Computed values

r²SCAN run on BaUTiO₆ (space group P2₁/c) finished: C44 = 40.5 GPa, C55 = 28.1 GPa, C66 = 37.6 GPa, C15 = -9.5 GPa, C25 = -15.3 GPa, C35 = -27.4 GPa